DFT results

Calculations on the reaction O-H* + MoO2Cl2 → O-MoO2Cl* + HCl at a full inhibitor layer of (dimethylamino)dimethyl(octyl)silane (bound by SiMe2(nOct)(NMe2) + H* → SiC10H23* + C2H7N; 2.8 per nm²) on OH-terminated amorphous SiO<sub>2</sub> (4.1 OH nm⁻²) (slab cell with a surface area of 1.45 nm²) with r²SCAN+rVV10 (remark: not checked against measurements; an unconfirmed saddle; one patch of a glass that a learned potential made; the slab has a lower form) yield a transition-state energy (relative to the separated reactants) of 1.37 eV and an activation barrier (from the adsorbed state) of 2.04 eV.
With r²SCAN+rVV10, we obtain for the reaction Ru(tmm)(CO)3 → Ru(tmm)(CO)2* + CO* (Ru(tmm)(CO)3 = tricarbonyl(trimethylenemethane)ruthenium) at a full inhibitor layer of aniline (bound by aniline → C6H6N* + ½ H2; 3.7 per nm²) on Cu(110) (clean surface) (slab cell with a surface area of 1.08 nm²) (remark: not checked against measurements; from a constrained structure, not a true saddle) a transition-state energy (relative to the separated reactants) of 0.64 eV, an activation barrier (from the adsorbed state) of 1.29 eV and a shift of the transition-state energy by the inhibitor (inhibited less uninhibited surface, each at its best site) of 2.69 eV.
Calculations on the reaction MoO2(acac)2 → MoO(acac)2* + O* (MoO2(acac)2 = bis(acetylacetonato)dioxomolybdenum) at a full inhibitor layer of butanethiol (bound by BuSH → C4H9S* + ½ H2; 6.1 per nm²) on bare W(110) (1.48 nm² cell) with rev-vdW-DF2//r²SCAN+rVV10 (remark: not checked against measurements; from a constrained structure, not a true saddle) yield a transition-state energy (relative to the separated reactants) of 5.66 eV, an activation barrier (from the adsorbed state) of 6.27 eV and a shift of the transition-state energy by the inhibitor (inhibited less uninhibited surface, each at its best site) of 11.17 eV.
With optB88-vdW//r²SCAN+rVV10, we obtain for the reaction O-H* + GaCl3 → O-GaCl2* + HCl at a full inhibitor layer of (dimethylamino)trimethylsilane (bound by SiMe3(NMe2) + H* → SiC3H9* + C2H7N; 2.5 per nm²), less one molecule per cell, on OH-terminated amorphous HfO<sub>2</sub> (6.7 OH nm⁻²) (slab cell with a surface area of 1.19 nm²) (remark: not checked against measurements; from a constrained structure, not a true saddle; one patch of a glass that a learned potential made; the true top may be higher) a transition-state energy (relative to the separated reactants) of -1.21 eV and a shift of the transition-state energy by the inhibitor (inhibited less uninhibited surface, each at its best site) of -0.13 eV.
Calculations on the reaction Ru(tmm)(CO)3 → Ru(tmm)(CO)2* + CO* (Ru(tmm)(CO)3 = tricarbonyl(trimethylenemethane)ruthenium) at a full inhibitor layer of butylsilane (bound by SiH3(nBu) → SiC4H11* + ½ H2; 5.6 per nm²), less one molecule per cell, on clean TiN(100) (slab cell with a surface area of 1.78 nm²) with rev-vdW-DF2//r²SCAN+rVV10 (remark: not checked against measurements; an unconfirmed saddle) yield a transition-state energy (relative to the separated reactants) of 1.49 eV, an activation barrier (from the adsorbed state) of 1.95 eV and a shift of the transition-state energy by the inhibitor (inhibited less uninhibited surface, each at its best site) of 1.78 eV.
With r²SCAN+rVV10, we obtain for the reaction HfCl4 → HfCl3* + Cl* at a full inhibitor layer of benzenethiol (bound by PhSH → C6H5S* + ½ H2; 1.9 per nm²), less one molecule per cell, on Ru(0001) (clean surface) (slab cell with a surface area of 1.57 nm²) (remark: not checked against measurements) a transition-state energy (relative to the separated reactants) of -2.74 eV, an activation barrier (from the adsorbed state) of 0.23 eV, a shift of the transition-state energy by the inhibitor (inhibited less uninhibited surface, each at its best site) of 0.08 eV and a reaction energy (from the separated reactants to the adsorbed products) of -2.87 eV.
With rev-vdW-DF2//r²SCAN+rVV10, we obtain for the reaction O-[C3H9Si]* + InMe3 → O-InMe2* + [C3H9Si]Me (InMe3 = trimethylindium) at a full inhibitor layer of (dimethylamino)trimethylsilane (bound by SiMe3(NMe2) + H* → SiC3H9* + C2H7N; 2.7 per nm²), less one molecule per cell, on OH-terminated amorphous Al<sub>2</sub>O<sub>3</sub> (7.2 OH nm⁻²) (slab cell with a surface area of 1.11 nm²) (remark: not checked against measurements; one patch of a glass that a learned potential made; the slab has a lower form) a transition-state energy (relative to the separated reactants) of 2.06 eV, an activation barrier (from the adsorbed state) of 3.14 eV, a reaction energy (from the separated reactants to the adsorbed products) of -0.32 eV and a reaction energy (from the separated reactants to the separated products) of 0.18 eV.
Calculations on the reaction MoO2Cl2 → MoOCl* + O* + Cl* (in which further bonds part too) on clean tungsten-terminated WC(0001) (slab cell with a surface area of 0.88 nm²) with r²SCAN+rVV10 (remark: this method missed its lab check on barriers; a lower path may exist; a structure isn't fully relaxed; other bonds change too) yield a transition-state energy (relative to the separated reactants) of -3.18 eV.